Computed values

1. magnesium zinc sulfide Mg5ZnS6 (space group C2/m), -1% [100] uniaxial strain: HSE06@PBE calculated Eg^dir 3.263 eV
2. Al4P3As (space group Cm), -3.6% uniaxial strain along [010], other dimensions held: DFT (PBEsol) calculated Eg^dir 1.270 eV